Computed values

Compound; Symmetry; System; Theory; Result; lab value
Ce2N2Po; C2/m; (001) surface; r2SCAN+rVV10; surface energy γ 0.57 J m-2; -
LuRe₂BC; #63; hydrogen interstitial (Hᵢ); r²SCAN; "binding energy of an extra hydrogen atom to the host lattice -0.94 eV; ΔV_rel(H_i) 2.0 Å^3; change in total magnetization of the cell upon insertion of one H atom 0.00 μB"; -
Al2O3: α-Al2O3 with 1 C and 2 Ga added, and 1 Al and 1 O removed, in charge state −1, structure 12e3c4; -; -; PBEsol; energy relative to the initial configuration -0.68 eV; -
ReFe₄Ir; #65; -; r²SCAN; average volume per atom 12.6 A^3/atom; -
t-zirconia; -; -; GW (G₀W₀@r2SCAN); computed energy band gap 6.06 eV; band gap 5.8 eV (tetragonal)
strained GaInSb₂ with ε = +1.1%; -; -; GGA-PBEsol; mixing energy relative to the binary end members 15.6 meV atom⁻¹; -
PKU-5 (Al4B6O15); -; -; r²SCAN; average volume per atom 9.8 A^3/atom; -
β-tin; #141; (100)-oriented surface; r²SCAN; workfunction 4.18 eV; work function 4.4 eV ((100) face)
Tl(BF₄)F₂; #62; -; r2SCAN+rVV10; enthalpy of formation -2.53 eV/atom; -
Th₂AuSi₃; #44; -; r2SCAN+rVV10; average volume per atom 21.2 A^3/atom; -
ZrIr₄PtAl₂; #123; -; r²SCAN; net magnetic moment μ 0.00 μB/atom; -
Te–Ga pair in 4 µm thick Si doped to 1 × 10¹⁵ cm⁻³; -; -; drift-diffusion with capture rates from HSE06-corrected PBE levels and PBE couplings; log10(J_dark) -21.9 A/cm²; -
GaAs with Zn impurities at 10^16.8 cm⁻³, grown at 760 °C under conditions corresponding to 0.5 on a scale from anion-poor (0) to anion-rich (1); -; -; r2SCAN; "log₁₀(p/cm⁻³) 16.79; decimal logarithm of the solubility in atoms per cubic centimetre 20.53; dopant supersaturation -1.40 eV"; -
Si: silicon with 1 P added and 3 Si removed, in charge state +1, structure adf1ec; -; -; PBEsol; energy relative to the initial configuration -0.46 eV; -
ReGa; #129; -; GGA-PBE; net magnetic moment μ 0.00 μB/atom; -
LaYAl₂O₆; #155; -; r²SCAN; "crystal density 5.95 g/cm3; atomisation energy per atom 6.82 eV/atom"; -